{"compound": "V2Pd9Bi", "space_group": "P4/mmm, No. 123", "system": "neutral bismuth-on-vanadium antisite (Bi_V), 24-site supercell", "method": "PBEsol", "density of states within about 0.4 eV of the Fermi level [states/eV per atom]": 0.791, "spin polarisation near the Fermi level [%]": 47.49, "net spin moment of the cell [μB]": 4.29, "largest spin moment on one atom [μB]": 1.695}
{"compound": "Rb", "space_group": "I4/mmm", "system": "(001) surface, 16.0 Å film", "method": "r²SCAN", "remark": "doubtful", "density of states within about 0.2 eV of the Fermi level [states/eV per atom]": 1.008}
{"compound": "SrCuZn3", "space_group": "C2/c, No. 15", "system": "barium incorporated on the strontium sublattice (BaSr), 1 of 6 replaced", "method": "MACE-MPA-0 (machine-learned potential)", "substitution energy [eV]": 0.23}
{"compound": "PbCd3SSe3", "space_group": "Pmm2, No. 25", "method": "r²SCAN", "hole mass (harmonic mean over directions) [m_e]": 0.861}